DFT results

Task: estimate the PBE+D3 result for NaSrP (P-62m).
Answer: formation energy -0.9 eV/atom

Task: estimate the revPBE result for In3Al2P5 (Imm2) (remark: doubtful: it includes the strain energy of another functional's geometry).
Answer: formation energy -0.4 eV/atom

Q: What does SevenNet-l3i5 (machine-learned potential) give for GaAl4P2Sb3 (R3m)?
A: The formation energy is -0.3 eV/atom.

Task: estimate the r2SCAN+SOC result for tetragonal thorium digermanide (I4_1/amd, tetragonal) (remark: doubtful: it includes the strain energy of another functional's geometry).
Answer: formation energy -0.6 eV/atom

Q: What does LDA give for monoclinic WMoSi4 (C2/m, monoclinic) (remark: doubtful: it includes the strain energy of another functional's geometry)?
A: The formation energy is -0.5 eV/atom.

Task: estimate the PBE+D3(BJ) result for rhombohedral PbHgTe2 (R3m, rhombohedral).
Answer: formation energy 0.0 eV/atom

Task: estimate the PBE result for tetragonal sodium bismuth sulfide (I4_1/amd, tetragonal).
Answer: formation energy -0.7 eV/atom

Task: estimate the r2SCAN result for tetragonal BaSrAg4As4 (I4_1/amd, tetragonal) (remark: doubtful: it includes the strain energy of another functional's geometry).
Answer: formation energy -0.6 eV/atom

Q: What does PBE give for tetragonal Zn3P2S8 (P-4n2, tetragonal)?
A: The formation energy is -0.6 eV/atom.

Q: What does PBEsol give for monoclinic Co4GeSi3 (Pm, monoclinic)?
A: The formation energy is -0.5 eV/atom.

Task: estimate the LAK result for monoclinic Nb2Mo2Se3S3 (Pm, monoclinic) (remark: doubtful: it includes the strain energy of another functional's geometry).
Answer: formation energy -0.9 eV/atom

Q: What does PBE give for hexagonal Nb3Te4 (P6_3/m, hexagonal)?
A: The formation energy is -0.4 eV/atom.

Q: What does PBE+D3(BJ) give for a two-dimensional crystal of monoclinic TiMo3S6Se2 (Cm, monoclinic) (1 layer thick)?
A: The formation energy is -0.8 eV/atom.

Q: What does PET-OMAD-S+D3(BJ) (machine-learned potential) give for Zn4Te3Se (P-43m)?
A: The formation energy is -0.4 eV/atom.

Task: estimate the MS2 result for orthorhombic Ga2AlAs3 (Imm2, orthorhombic) (remark: doubtful: it includes the strain energy of another functional's geometry).
Answer: formation energy -0.4 eV/atom

Task: estimate the SevenNet-l3i5 (machine-learned potential) result for cubic cesium hexafluoroaluminate (Fm-3m, cubic).
Answer: formation energy -3.2 eV/atom

Q: What does LAK give for rhombohedral CaMg4O5 (R-3m, rhombohedral) (remark: doubtful: it includes the strain energy of another functional's geometry)?
A: The formation energy is -3.0 eV/atom.

Task: estimate the PET-OMAD-S (machine-learned potential) result for rhombohedral GST124 (R-3m, rhombohedral).
Answer: formation energy 0.0 eV/atom
As measured, it has a formation enthalpy of -79.14 kJ/mol (layered tetradymite-like, 298 K, silver-saturated, extrapolated from 455-505 K, EMF of galvanic cells).

Q: What does PET-MAD-S 1.6 (machine-learned potential) give for PtSSe (P21/m) (remark: doubtful: it includes the strain energy of another functional's geometry)?
A: The formation energy is -0.5 eV/atom.

Task: estimate the r2SCAN result for aktashite (Cu6Hg3As4S12) (remark: doubtful: it includes the strain energy of another functional's geometry).
Answer: formation energy -0.3 eV/atom

Q: What does TPSS give for tetragonal calcium molybdate (I4_1/amd, tetragonal)?
A: The formation energy is -2.5 eV/atom.
Experimentally, CaMoO4 (I41/a) has a formation enthalpy of -2.6626 eV/atom (single crystal, 298 K).

Q: What does PET-OMat-S+D3(BJ) (machine-learned potential) give for BiSbTe3 (P2/m)?
A: The formation energy is -0.2 eV/atom.

Task: estimate the r2SCAN+rVV10 result for orthorhombic ZrTi3S6O2 (Amm2, orthorhombic) (remark: doubtful: it includes the strain energy of another functional's geometry).
Answer: formation energy -1.9 eV/atom

Task: estimate the PW91 result for monoclinic Y5InN6 (C2/m, monoclinic) (remark: doubtful: it includes the strain energy of another functional's geometry).
Answer: formation energy -1.4 eV/atom

Task: estimate the PBEsol result for tetragonal Ni2TlS2 (I4/mmm, tetragonal).
Answer: formation energy -0.4 eV/atom

Task: estimate the PBEsol result for rhombohedral CdZrN2 (R-3m, rhombohedral).
Answer: formation energy -0.8 eV/atom

Q: What does MACE-MPA-0+D3(BJ) (machine-learned potential) give for trigonal Si3GeO8 (P3m1, trigonal)?
A: The formation energy is -2.6 eV/atom.

Q: What does LDA give for orthorhombic bismuth phosphate (Cmcm, orthorhombic)?
A: The formation energy is -2.1 eV/atom.
In the lab, BiPO4 (monoclinic, P21/c) shows a formation enthalpy of -1173 kJ/mol.

Q: What does MACE-MPA-0 (machine-learned potential) give for CsRb3Se6 (Cm) (remark: doubtful: it relaxed to a cell whose proportions differ from the given one's by over 8%)?
A: The formation energy is -0.8 eV/atom.

Task: estimate the SevenNet-0 (machine-learned potential) result for orthorhombic HfNiSi2 (Pmn2_1, orthorhombic).
Answer: formation energy -0.6 eV/atom

Task: estimate the r2SCAN result for monoclinic TiNbO4 (Pc, monoclinic) (remark: doubtful: it includes the strain energy of another functional's geometry).
Answer: formation energy -3.0 eV/atom

Q: What does PBE give for triclinic SnGe4CSi14 (P1, triclinic)?
A: The formation energy is 0.1 eV/atom.